Within r²SCAN+rVV10, Eu3PbTe4 [Pmmm] (remark: the magnetic order is undecided) is found to have a maximum atomic magnetic moment μ_max of 6.91 μ_B, a magnetic polarization J of 0.88 T, a modulus of the electron spin polarization P(EF) of 100 % and a min(E_non-FM) − EFM of 1 meV per magnetic atom.
FeTlF6 [R-3] was studied in r²SCAN+U, where its average volume per atom equals 13.9 Å^3/atom.
Rb3Pd2PtF9 [P-3m1] was studied in DFT-r2SCAN, where its E_f equals -2.04 eV per atom.
ScNa3I2Br4 [P2_1/c] was studied in r²SCAN+rVV10, where its volumetric mass density equals 3.78 g cm⁻³, its decomposition energy (negative if stable) equals 30 meV per atom and its cohesive energy equals 3.34 eV per atom.
Within r²SCAN, on the structure from HSE06, of the electrons alone, at long wavelengths, CaTaF7 [Imma] is found to have a n_r2SCAN of 1.305 and an optical birefringence from the r2SCAN functional of 0.017.
In the lab, Mg2CaAs2 (P-3m1) shows a density of 3.4 g/cm³ (Al2CaSi2 type, X-ray density). Within DFT-r2SCAN, Mg2CaAs2 [P-3m1] is found to have a volumetric mass density of 3.40 g cm⁻³, a decomposition energy (negative if stable) of -107 meV per atom and a cohesive energy of 3.39 eV per atom.
Within DFT-r2SCAN, NiYbH5 [Immm] (remark: the magnetic order is undecided) is found to have a maximum atomic magnetic moment μ_max of 0.21 μ_B, a magnetic polarization J of 0.03 T, a modulus of the electron spin polarization P(EF) of 82 % and a min(E_non-FM) − EFM of -0.2 meV per magnetic atom.
S2O7I3Cl3 [P1] was studied in r²SCAN+D4, where its average volume per atom equals 22.8 Å^3/atom.
RbCoCl4 [C2/c] was studied in r²SCAN+U+rVV10, where its maximum atomic magnetic moment μ_max equals 2.14 μ_B, its magnetic polarization J equals 0.16 T and its min(E_non-FM) − EFM equals 1.2 meV per magnetic atom.
Within DFT-r2SCAN, Mg2NiH4 [C2/c] is found to have an E_f of -0.30 eV per atom.
Within DFT-r2SCAN, Mg2Lu [I4/mmm] is found to have a magnetization M of 0.00 Bohr magnetons per atom.
BeBaSi2O6 [P1] was studied in DFT-HSE06, where its calculated bandgap equals 6.87 eV.